Simulation summary

compound	space group	theory	result	lab value
monoclinic TcHgTl6P8O16F16	#12	r2SCAN+rVV10	density 4.99 g/cm³; energy above competing phases 105 meV/atom; cohesive energy 4.49 eV/atom	-
tetragonal Na9O7P	#115	PBEsol	density 2.13 g/cm³	-
orthorhombic Sn4Ga3Sb3O20	#35	LDA	density 6.85 g/cm³	-
hexagonal LiBC	#187	r2SCAN+rVV10	density 2.16 g/cm³; energy above competing phases 19 meV/atom; cohesive energy 5.64 eV/atom; states at Fermi level 0.04 per eV per atom	-
DyNi2P2	I4/mmm	r2SCAN	density 8.21 g/cm³; energy above competing phases -11 meV/atom; states at Fermi level 0.30 per eV per atom	-
Sr3Cu2Mo4O16	P-1	r2SCAN+U	density 4.85 g/cm³; energy above competing phases 37 meV/atom	-
TiTaW2	Fm-3m	r2SCAN	density 15.04 g/cm³; energy above competing phases 76 meV/atom; cohesive energy 7.16 eV/atom; states at Fermi level 0.84 per eV per atom	-
InN	F-43m	r2SCAN	density 6.85 g/cm³; energy above competing phases 13 meV/atom; cohesive energy 3.68 eV/atom	density = 6.97 g/cm³ (cubic, X-ray); InN (P63mc): cohesive energy = 3.86 eV per atom (heats of formation)
monoclinic V2Mg2O7	#12	r2SCAN+U	density 3.29 g/cm³; energy above competing phases 12 meV/atom	V2Mg2O7 (triclinic, P-1): density = 3.26 g/cm³ (from X-ray cell)
monoclinic Ag2Li7As3	#9	r2SCAN	density 4.50 g/cm³; energy above competing phases 33 meV/atom; cohesive energy 2.73 eV/atom	-
zinc-blende BN	-	r2SCAN	density 3.50 g/cm³; cohesive energy 6.77 eV/atom	density = 3.4 g/cm³ (zincblende, technical-grade ceramic, approximate guide value), cohesive energy = 6.8 eV per atom (zincblende)
triclinic Mo6KSe2S10	#2	r2SCAN	density 4.02 g/cm³; cohesive energy 4.54 eV/atom; states at Fermi level 0.351 per eV per atom	-